Computed values

trisilicon tetranitride (P31c) (α-Si3N4-type structure, in shear on (0001) along [11-20], other stresses relaxed) was studied in PBEsol (remark: not checked against measurements; the indices depend on the axes' setting, which may be turned 180° about c from the usual one), where its engineering shear strain γm corresponding to the stress maximum equals 36.1 %.
Within PBEsol, boron monophosphide (F4̄3m) (in shear on (111) along [11-2], other stresses relaxed) (remark: not checked against measurements; another distortion may set in much earlier) is found to have an engineering shear strain γm corresponding to the stress maximum of 49 %.
Fe (Im-3m) (in shear on (123) along [11-1], other stresses relaxed) was studied in PBEsol (remark: not checked against measurements; functionals differ widely for this metal), where its engineering shear strain γm corresponding to the stress maximum equals 19.5 %.
Within r2SCAN, Cu₃Sn (Pmmn) (D0a structure, axes b < c < a, in shear on (010) along [100], other stresses relaxed) (remark: not checked against measurements) is found to have an engineering shear strain γm corresponding to the stress maximum of 17.5 %.
silicon(IV) oxide (P4₁2₁2) (α-cristobalite structure, in shear on (011) along [100], other stresses relaxed) was studied in RPBE (remark: not checked against measurements; in r2SCAN an instability sets in before the peak; the crystal gives way abruptly), where its engineering shear strain γm corresponding to the stress maximum equals 42 %.
chromium disilicide (P6₂22) (C40 structure, in shear on (11-21) along [1-100], other stresses relaxed) was studied in RPBE (remark: not checked against measurements), where its engineering shear strain γm corresponding to the stress maximum equals 21 %.
Within PBEsol, Cu₆Sn₅ (C2/c) (η′-phase structure, axes b < c < a, β = 98°, in shear on (110) along [-110], other stresses relaxed) (remark: not checked against measurements; earlier instabilities weren't tested) is found to have an engineering shear strain γm corresponding to the stress maximum of 19.2 %.
tungsten(IV) sulfide (P6₃/mmc) (2H polytype, in shear on (0001) along [2-1-10], other stresses relaxed) was studied in rev-vdW-DF2 (remark: not checked against measurements), where its engineering shear strain γm corresponding to the stress maximum equals 7.0 %.